{"compound": "OSG (SiCOH) with two methyl groups per three Si atoms (modeled as Si27C18O45H54)", "system": "reaction Si-O + HBr → Si-Br + H-O of one molecule with one Si-O bond, transition state for one representative 1.62 Å bond, attacked Si coordinated to 3 O and 1 C, leaving O coordinated to 2 Si at 150° to that bond", "method": "r2SCAN+rVV10", "remark": "the glass is a bond-switching model", "Si–O distance (attacked atom to leaving atom) [Å]": 2.23, "Si–Br_mol distance at the attacked Si [Å]": 2.37, "distance between the Br of the molecule and the transferred H [Å]": 2.63, "interatomic distance between the departing O and the migrating H [Å]": 0.97}